Computed values

Task: estimate the DFT-r2SCAN result for Cd(BH₄)₂ (P-4n2).
Answer: calculated band gap 4.39 eV

Task: estimate the DFT-HSE06 result for Th₂SiN₄ (Fddd).
Answer: calculated band gap 1.96 eV

Q: What does DFT-HSE06 give for KZnP (P-6m2)?
A: The calculated band gap is 1.57 eV.

Task: estimate the DFT-PBEsol result for HfWB₂ (Amm2).
Answer: calculated band gap 0.00 eV